Simulation summary

r²SCAN gives Pt<sub>3</sub>PdCoNiGe<sub>6</sub> [No. 6] a mean distance from Ge to its 6 nearest neighbours of 2.552 Å.

r²SCAN predicts that Ir<sub>2</sub>SiGeP<sub>2</sub> [No. 6] (SL with (m, n) = (1, 1)) has a mean distance from Ge to its 6 nearest neighbours of 2.613 Å and a mean distance from Si to its 6 nearest neighbours of 2.575 Å.

r²SCAN gives Ir<sub>2</sub>SnGe [No. 51] (SL with (m, n) = (1, 1)) a mean distance from Ge to its 6 nearest neighbours of 2.628 Å.